{"compound": "B2 YbZn", "space_group": "Pm-3m", "experimental value": "a = 3.629 Å (CsCl type, 298 K)", "method": "DFT (r2SCAN)", "remark": "doubtful", "average nearest-neighbour interatomic distance [Å]": 3.071, "lattice parameter a [Å]": 3.546, "avg. NN distance at the Zn site (8 neighbors) [Å]": 3.071}
{"compound": "ZrMoCN", "space_group": "#160", "method": "DFT (PBEsol)", "mean atomic volume [Å³ per atom]": 11.1}
{"compound": "Zr₆GeSb", "space_group": "#200", "method": "DFT (r2SCAN)", "calculated bandgap [eV]": 0.00}
{"compound": "CaAu₄Hg₂", "space_group": "#139", "method": "DFT (PBEsol)", "calculated bandgap [eV]": 0.00}